formula; system; functional; remark; result
SiF₃(CH₃) + S(O)₂(OH)(OOH) → SiF₃(OCH₃) + H₂SO₄ (in water); undissociated solutes at 1 mol L⁻¹ in pure water, no explicit solvent molecules; DLPNO-CCSD(T)/CBS//B3LYP-D4 plus ωB97M-V/SMD solvation; checked against only a few measurements; Gibbs energy of reaction at 25 °C -338.3 kJ/mol
CH₃C(O)OOH + SiF₃(SnH₃) → CH₃COOH + SiF₃(OSnH₃) (in water); undissociated solutes at 1 mol L⁻¹ in pure water, no explicit solvent molecules; PBE0-D3(BJ)/SMD//B3LYP-D4; checked against only a few measurements; Gibbs energy of reaction at 25 °C -455.5 kJ/mol
H₂O + SiH₂(OH)(AsH₂) → SiH₂(OH)₂ + AsH₃ (in water); undissociated solutes at 1 mol L⁻¹ in pure water, no explicit solvent molecules; DLPNO-CCSD(T)/CBS//B3LYP-D4 plus ωB97M-V/SMD solvation; checked against only a few measurements; Gibbs energy of reaction at 25 °C -79.4 kJ/mol
the aqueous reaction HCl + Ge(OH)4 → H2O + GeCl(OH)3; undissociated molecules at 1 mol/L in pure water, no explicit solvent; LC-ωPBE-D3(BJ)/SMD//B3LYP-D4; checked against only a few measurements; Gibbs energy of reaction at 25 °C -24.9 kJ/mol
transformation of Ti(OH)₃(OSi(OH)₃) into Ti(OH)₃(OOH) and Si(OH)₄ by reaction with H₂O₂ under aqueous conditions; undissociated solutes at 1 mol L⁻¹ in pure water, no explicit solvent molecules; DLPNO-CCSD(T)/CBS//B3LYP-D4 plus ωB97M-V/SMD solvation; checked against only a few measurements; Gibbs energy of reaction at 25 °C 1.7 kJ/mol
SiF(NH₂)₂(NHSiH₃) + H₂O → SiH₃(NH₂) + SiF(OH)(NH₂)₂ (in water); undissociated solutes at 1 mol L⁻¹ in pure water, no explicit solvent molecules; DLPNO-CCSD(T)/CBS//B3LYP-D4 plus ωB97M-V/SMD solvation; checked against only a few measurements; Gibbs energy of reaction at 25 °C -38.2 kJ/mol
the aqueous reaction H2O + Ge(OH)2(SiH3)2 → Ge(OH)3(SiH3) + SiH4; undissociated molecules at 1 mol/L in pure water, no explicit solvent; ωB97M-V/SMD//B3LYP-D4; checked against only a few measurements; "Gibbs energy of reaction at 25 °C -41.9 kJ/mol; electronic energy of reaction -25.1 kJ/mol"
aqueous-phase reaction of Sc(OH)₂(OSc(OH)₂(H₂O))(H₂O) with HF to give ScF(OH)₂(H₂O) and Sc(OH)₃(H₂O); undissociated solutes at 1 mol L⁻¹ in pure water, no explicit solvent molecules; ωB97M-V/C-PCM//B3LYP-D4; checked against only a few measurements; Gibbs energy of reaction at 25 °C -21.6 kJ/mol
aqueous reaction H2O2 + [Si(OH)3(OIn(OH)3)]⁻ → [In(OH)3(OOH)]⁻ + Si(OH)4; undissociated solutes at 1 mol L⁻¹ in pure water, no explicit solvent molecules; ωB97M-V/C-PCM//B3LYP-D4; checked against only a few measurements; Gibbs energy of reaction at 25 °C 26.7 kJ/mol
HF + SiF₂(SiH₃)₂ → SiF₃(SiH₃) + SiH₄ (in water); undissociated solutes at 1 mol L⁻¹ in pure water, no explicit solvent molecules; r²SCAN-D4/SMD//B3LYP-D4; "checked against only a few measurements; the continuum hydrates HF too weakly"; Gibbs energy of reaction at 25 °C -154.2 kJ/mol
aqueous reaction H2SO4 + In(OH)2(OIn(OH)2(H2O))(H2O) → S(O)2(OH)(OIn(OH)2(H2O)) + In(OH)3(H2O); undissociated solutes at 1 mol L⁻¹ in pure water, no explicit solvent molecules; ωB97M-V/SMD//B3LYP-D4; checked against only a few measurements; "Gibbs energy of reaction at 25 °C -54.8 kJ/mol; electronic energy of reaction -48.9 kJ/mol"
HF + SiH(GeH₃)₂(SiH₃) → SiHF(GeH₃)(SiH₃) + GeH₄ (in water); undissociated solutes at 1 mol L⁻¹ in pure water, no explicit solvent molecules; LC-ωPBE-D3(BJ)/SMD//B3LYP-D4; "checked against only a few measurements; the continuum hydrates HF too weakly"; Gibbs energy of reaction at 25 °C -68.8 kJ/mol
HF + GeH₄ → GeH₃F + H₂ (in water); undissociated solutes at 1 mol L⁻¹ in pure water, no explicit solvent molecules; ωB97M-V/SMD//B3LYP-D4; "checked against only a few measurements; the continuum hydrates HF too weakly"; "Gibbs energy of reaction at 25 °C -30.3 kJ/mol; electronic energy of reaction -26.2 kJ/mol"
the aqueous reaction CH3C(O)OOH + SiHF2(GeH3) → CH3COOH + SiF2(OH)(GeH3); undissociated molecules at 1 mol/L in pure water, no explicit solvent; DLPNO-CCSD(T)/CBS//B3LYP-D4 plus ωB97M-V/SMD solvation; checked against only a few measurements; Gibbs energy of reaction at 25 °C -464.3 kJ/mol
NH₂OH + GeH₂(GeH₃)₂ → GeH₂(GeH₃)(ONH₂) + GeH₄ (in water); undissociated solutes at 1 mol L⁻¹ in pure water, no explicit solvent molecules; ωB97M-V/SMD//B3LYP-D4; checked against only a few measurements; "Gibbs energy of reaction at 25 °C 14.6 kJ/mol; electronic energy of reaction 23.2 kJ/mol"
HF + GeH₂(OH)(GeH₃) → H₂ + GeHF(OH)(GeH₃) (in water); undissociated solutes at 1 mol L⁻¹ in pure water, no explicit solvent molecules; ωB97M-V/C-PCM//B3LYP-D4; checked against only a few measurements; Gibbs energy of reaction at 25 °C -51.4 kJ/mol